Formula & Space group & Case & Theory & Remark & log₁₀(N$_{vac}$/N$_{host}$) for a trapped I fraction of 0.5 at T = 100 °C & log₁₀(N$_{vac}$/N$_{host}$) for a trapped I fraction of 0.5 at T = 400 °C & log₁₀(N$_{vac}$/N$_{host}$) for a trapped I fraction of 0.5 at T = 800 °C \\
\hline
copper dialuminide & I4/mcm & I bound to the Cu vacancy & PBEsol on rescaled r2SCAN geometries & not checked against measurements; the small cell strains the interstitial, raising its energy & -31.1 & -17.6 & -11.3 \\
scandium trialuminide & Pm$\bar{3}$m & I bound to the Sc vacancy & PBEsol on rescaled r2SCAN geometries & not checked against measurements; the small cell strains the interstitial, raising its energy & -39.4 & -22.3 & -14.4 \\